1. thermal ALD of Ti5Si3 on Si/Ti-terminated Ti5Si3(0001) from Ti(CH3)2Cp2, then SiCl4, then H2, doses: 10 Pa for 2 s then 100 Pa for 10 s then 100 Pa for 10 s, with 5 s purges: a mean-field microkinetic model on rev-vdW-DF2 (worse than guessing on published processes) (remark: this model missed its lab check; the model has no sink for the precursor's carbon, so any that stays limits growth; some by-products' volatility is assumed; no growth of Ti5Si3, with solid TiCl3 favoured; that may be false, as this functional puts deposition too far uphill) net GPC (Si, 100 °C) 0.00 atoms/nm², net GPC (Ti, 100 °C) 0.00 atoms/nm²
2. near-interfacial O vacancy in the Al2O3/InP(001) heterostructure (In-terminated substrate), 1.1 Å into the amorphous Al2O3 from interface 1, the upper cation-terminated (001) face of InP against Al2O3, at a site bonded to 2 Al + 1 In: hybrid DFT (HSE06) (remark: one site in one model; this method missed its lab check) isotropic In-115 hyperfine coupling constant of the atom with the largest spin density, charge state +1 6247.0 MHz